First-principles data

SrSn5Te6 in C2/m by PBEsol -> transverse speed of sound in a polycrystal 2.015 km/s, elastic Debye temperature 209.8 K
orthorhombic Ti3GaAl2 in No. 65 by LDA -> density of states within about 0.2 eV of the Fermi level 0.835 states/eV per atom
NaBiSe2 in R3m by r²SCAN -> mean electron effective mass 0.19 m_e
monoclinic cadmium orthogermanate in No. 12, using the Cd2HfO4 cell parameters by r²SCAN -> lowest optical phonon at the zone centre (negative if imaginary) -114.1 cm⁻¹
cubic Fr2MoCuI6 in No. 225, under an applied pressure of 0.5 GPa by PBE0 (remark: not the ground state; doubtful: the step to a band edge, which was taken from another method's bands, may not hold here) -> computed band gap 2.12 eV
tetragonal CoNi8 in No. 139 by PBEsol -> lowest optical phonon at the zone centre (negative if imaginary) 188.0 cm⁻¹
trigonal Cd3MgSe3Te in No. 156 by PBEsol -> elastic constant C13 34.00 GPa, elastic constant C33 76.49 GPa, elastic constant C44 11.67 GPa, Poisson's ratio (Hill average) 0.366, longitudinal speed of sound in a polycrystal 3.572 km/s, transverse speed of sound in a polycrystal 1.641 km/s
Co4N in Pm-3m, -1.5% biaxial strain in the (111) plane by SevenNet-0 (machine-learned potential) (remark: without LO-TO splitting) -> highest zone-center phonon frequency 374 cm-1
Ca2ScO3Cl in P4/nmm, on the lattice of Sr2ScO3Cl by PBEsol -> computed smallest direct gap 3.889 eV
tetragonal YZrIr2Al in No. 119, +2.4% strain applied along the [001] axis by HSEsol+SOC (remark: doubtful) -> energy relative to the unstrained cell 5.356 meV/atom
rhombohedral InAl2 in No. 166 by r²SCAN (remark: doubtful) -> mean Fermi velocity 11.10 10⁵ m/s
Li2LuBiTe4 in P2/m by PBEsol (remark: without LO-TO splitting) -> highest zone-center phonon frequency 218 cm-1